the reaction NH3* + I* → NH2* + HI* on Si-terminated NiSi2(111) by harmonic transition-state theory on optB88-vdW//rev-vdW-DF2 (remark: the same calculation in rev-vdW-DF2 missed its lab check on barriers; a lower minimum lies just before the saddle) → log10 of the forward rate constant in s⁻¹ (200 °C, per site at unit coverages) 4.4, log10 of the forward rate constant in s⁻¹ (300 °C, per site at unit coverages) 6.2, log10 of the forward rate constant in s⁻¹ (400 °C, per site at unit coverages) 7.4
bare Ru(0001), reaction HfCp(OMe)3 → C8H13HfO3* + H* (by C-H scission; HfCp(OMe)3 = (cyclopentadienyl)trimethoxohafnium) at a full inhibitor layer of (dimethylamino)trimethylsilane (bound by SiMe3(NMe2) → SiC5H14N* + ½ H2; 1.9 per nm²), 1.57 nm² cell, gas at 10 Pa by transition-state theory on r2SCAN+rVV10 (remark: not checked against measurements; the inhibitors move aside, over an unknown barrier; with estimated vibrations) → Arrhenius activation energy of the reaction from the adsorbed state (250 °C) 0.66 eV, log10 of the prefactor of the reaction from the adsorbed state in s⁻¹ (250 °C) 8.4, log10 of the rate constant of the reaction from the adsorbed state in s⁻¹ (250 °C) 2.1, log10 of the reverse rate constant in s⁻¹ (250 °C) 4.4, log10 of the reaction probability per collision (250 °C) -13.6
monoclinic hafnium dioxide (P2_1/c), vacancy-silicon pair (V(O)–Si(Hf)), energetically preferred configuration in each charge state by HSE (remark: not checked against measurements) → relaxation volume (charge 0) 2.2 Å³, slope of the formation energy with tensile biaxial strain in the (001) plane (charge 0) 21 meV/%, slope of the formation energy with tensile strain under uniaxial stress along [100] (charge 0) 13 meV/%
gaseous MnCp(OH)⁻, quintet, anion of: (cyclopentadienyl)(hydroxo)manganese by ωB97X-D3(BJ) → zero-point energy 2.558 eV
(MeCp)Ir(CHD)/(CH3)3CNH2 thermal ALD process for Ir on Ir(111), doses: 10 Pa for 2 s then 100 Pa for 10 s, with 5 s purges, chd: 1,3-cyclohexadiene by a mean-field microkinetic model on optB88-vdW//rev-vdW-DF2 (worse than guessing on published processes) (remark: this model missed its lab check; the model has no sink for the precursor's carbon, so any that stays limits growth; no growth of Ir, with solid C favoured; that may be false, as this functional puts deposition too far uphill) → net Ir growth per cycle (100 °C) 0.00 atoms/nm², net Ir growth per cycle (200 °C) 0.00 atoms/nm², net Ir growth per cycle (300 °C) 0.00 atoms/nm², net Ir growth per cycle (400 °C) 0.00 atoms/nm²
gas-phase reaction TaI4 → TaI3 + I by PBE0-D3(BJ) → Ta-I distance to the leaving ligand in the reactant 2.613 Å, total Wiberg-Mayer bond order to the leaving ligand 1.16, relaxed force constant of the bond that breaks 195 N/m, Bader charge on the leaving ligand in the reactant -0.43 e, electronic dissociation energy to unrelaxed fragments 365 kJ/mol
a-InGaZnO (In:Ga:Zn = 3:1:2), O atom (neighbours Zn at 1.94 Å (which has 3 O), Zn at 1.97 Å (4 O), Zn at 1.99 Å (4 O), Zn at 2.00 Å (4 O); 3.18 Å from the defect) at an O vacancy (charge 0; the missing O was bonded to 1 In, 1 Ga and 2 Zn; nearest metals Ga at 1.8 Å, Zn at 1.9 Å, Zn at 2.4 Å, In at 2.5 Å and In at 3.4 Å), 1 eV line broadening, absolute energy scale set by the measured peak of ZnO by LAK with a full core hole on r2SCAN geometries (remark: such values missed their lab check; a learned potential made the glass) → onset of the O K-edge absorption (where the cross-section reaches 0.25 Mb) 531.78 eV, centroid of the O K-edge absorption (over 528 to 548 eV) 538.36 eV, peak energy of the O K-edge absorption (1st of 2 peaks) 536.7 eV, peak energy of the O K-edge absorption (2nd of 2 peaks) 541.4 eV
low-density amorphous InGaZnO4 (5.53 g/cm³), O atom (bonded to 3 In and 1 Zn at 1.94 to 2.61 Å), non-defective cell, melt-quench realization 3 by r2SCAN with semicore states (remark: such values missed their lab check; a learned potential made the glass) → quadrupole coupling C_Q of ¹⁷O 5.26 MHz
amorphous hydrogenated silicon carbide (a-SiC:H) containing 42 at.% hydrogen (Si40C44H60 model), reaction Si-C + HF → Si-F + H-C of one molecule with one Si-C bond, one Si–C bond (1.9 Å, chosen for a low saddle-point energy), Si under attack 4-fold coordinated by C, leaving C 4-fold by Si at 84°, 104° and 136° to the bond by PBE0-D3(BJ) on r2SCAN+rVV10 geometries (remark: not checked against measurements; the glass is a bond-switching model) → energy of the molecule beside the bond before it reacts (relative to the free gas and the empty glass) -0.37 eV
aqueous cleavage of the Si-O bond of Si(OH)-O at a corner of the cube Si8O12, whose other corners bear H (a cluster model of SiO2) by F⁻, associative attack at 1 molar etchant, with 3 more water molecules included explicitly by PBE0-D3(BJ)/SMD//B3LYP-D4 (remark: this method missed its lab check) → Gibbs energy of the reactant complex relative to the separated reactants (25 °C) 12.2 kJ/mol, Gibbs energy of the first transition state relative to the separated reactants (Si-F forms, 25 °C) 119.0 kJ/mol, Gibbs energy of the intermediate relative to the separated reactants (adduct, 25 °C) 15.4 kJ/mol, Gibbs energy of the second transition state relative to the separated reactants (Si-O breaks, 25 °C) 66.4 kJ/mol, Gibbs energy of the product complex relative to the separated reactants (25 °C) 22.2 kJ/mol
4H-SiC (P63mc), Mn on Si's site, 4H polytype, quasi-cubic (k) Si site, charge -2, 5 unpaired electrons, no free-carrier scattering, 1e20 defects/cm³ by PBEsol (partly with r2SCAN force constants) + T-matrix and Boltzmann transport (remark: the same calculation in r2SCAN missed its lab check on dopants that give free carriers; the defect's scattering is probably a little low; leaves out scattering by the defect's spin or reorientation) → lattice thermal conductivity at 300 K (perpendicular to c) 205 W/(m K), lattice thermal conductivity at 300 K (along c) 183 W/(m K)
alpha-aluminium oxide (R-3c), bromine-on-oxygen substitution (Br(O)), energetically preferred configuration in each charge state by r²SCAN (remark: not checked against measurements) → lowest principal value of the elastic dipole (positive if it expands the crystal) (charge +1, Fermi level at the valence band top) 16.5 eV, middle principal value of the elastic dipole (positive if it expands the crystal) (charge +1, Fermi level at the valence band top) 23.8 eV, highest principal value of the elastic dipole (positive if it expands the crystal) (charge +1, Fermi level at the valence band top) 38.5 eV
gaseous Si(CH2tBu)Cl3⁺, doublet, cation of: trichloro(neopentyl)silane by ωB97X-D3(BJ) → zero-point energy 4.207 eV
α-quartz silicon dioxide (P3_221), sulfur-carbon pair (S(O)–C(Si)), charge 0, atom: C with 3 O at 1.38 to 1.40 Å and 1 S at 1.86 Å, part of the defect by PBEsol ΔSCF on r2SCAN geometries (remark: such values missed their lab check) → core-level C 1s binding-energy shift (relative to C on Si's site at charge 0) -1.38 eV
gas-phase dissociative ionization e⁻ + SnH(NMe2) → Sn(NMe2) + H⁺ + 2 e⁻ by PBE0-D3(BJ)//ωB97X-D3(BJ) (remark: not checked against measurements) → thermochemical threshold energy at 0 K 16.25 eV
gas-phase abstraction Ir(EtCp)(cod) + OH → Ir(cyclo[C(CH2CH2)CHCHCHCH])(cod) + H2O, cod: 1,5-cyclooctadiene by transition-state theory with Eckart tunneling on r2SCAN-D4//ωB97X-D3(BJ) (remark: not checked against measurements; overstated, as the saddle lies below the reactants) → log10 of the rate constant in cm³ molecule⁻¹ s⁻¹ (100 °C, high-pressure limit) -9.3, log10 of the rate constant in cm³ molecule⁻¹ s⁻¹ (200 °C, high-pressure limit) -9.6, log10 of the rate constant in cm³ molecule⁻¹ s⁻¹ (300 °C, high-pressure limit) -10.1, log10 of the rate constant in cm³ molecule⁻¹ s⁻¹ (400 °C, high-pressure limit) -10.6